First-principles data

[r2SCAN] SbBO6Te (P-1): ε∞ (r2SCAN) = 3.73
[r2SCAN] GaCsBr4 (Pnma): ε∞ (r2SCAN) = 2.78